Calculated properties

Q: What does r2SCAN+rVV10 give for a free-standing (110) film of 2 cation layers cut from α-PbO2-type (Pbcn) GeO2 (indexed on a 4.3 × 5.3 × 4.8 Å cell, bare) (remark: not checked against measurements)?
A: The surface stress along the cell's 4.77 Å edge (positive if tensile) is -2.80 N/m, the surface stress perpendicular to the cell's 4.77 Å edge (positive if tensile) is -1.73 N/m and the magnitude of the shear surface stress along the cell's 4.77 Å edge is 0.00 N/m.